DFT results

## SrCu$_2$AsSb (P4/nmm), tin incorporated on the antimony sublattice (SnSb), on 1 of 8 sublattice sites
r2SCAN meta-GGA results
substitution energy: 0.7 eV

## Ga$_5$AlAs$_2$Sb$_4$ (Pmm2), neutral copper interstitial defect ($\mathrm{Cu_{i}}$), 24-atom cell, chemical potentials of the pure elements
SevenNet-0 (machine-learned potential) results
E$_{form}$: 0.9 eV